| Compound | System | Functional | Remark | Depth of the projectile at t = 115.5 fs [Å] |
|---|---|---|---|---|
| reconstructed adsorbate-free β-Si₃N₄(0001) | one impact of a neutral 50 eV Ar atom, incident at 55° from the normal, on a line that passes 0.82 Å from N 0.5 Å below the top and 1.53 Å from Si 1.9 Å below the top, slab at 0 K, depths below the host's highest atom, negative above it | r2SCAN molecular dynamics | one trajectory, not a mean | -2.25 |